Calculated properties

As dangling bond (backed by one Al, one Ga and one In) with O in place of the As near the interface of Al2O3 on As-terminated In0.5Ga0.5As(001), 0.8 Å into the In0.5Ga0.5As from interface 2, the lower As-terminated (001) face of In0.5Ga0.5As against Al2O3; DFT-r2SCAN (remark: one site in one model; the same calculation in HSE06 missed its lab check); thermodynamic charge transition level ε(0/-2) referenced to the In0.5Ga0.5As valence band maximum 0.10 eV